First-principles data

According to r2SCAN, CuTiVS4 in Pmma has a shear modulus μ of 40 GPa and a Young's modulus of 106 GPa.
According to r²SCAN+rVV10, WMoO6 in P-1 has a shear modulus μ of 52 GPa and a Young's modulus of 111 GPa.
According to r2SCAN, K2NaRuO5 in P31 has a shear modulus μ of 22 GPa and a Young's modulus of 56 GPa.
At the r²SCAN+rVV10 level, SrPbS2 in R-3m shows a shear modulus μ of 33 GPa and a Young's modulus of 83 GPa.
At the r2SCAN level, Ti29TaN31 in P3m1 shows a shear modulus μ of 196 GPa and a Young's modulus of 481 GPa.
At the r2SCAN level, TlRh2O4 in P21/m shows a shear modulus μ of 28 GPa and a Young's modulus of 76 GPa.
According to r2SCAN, CdI2-type nickel ditelluride has a shear modulus μ of 20 GPa and a Young's modulus of 52 GPa.
According to r2SCAN, lithium gallium oxide in Fd-3m has a shear modulus μ of 96 GPa and a Young's modulus of 238 GPa.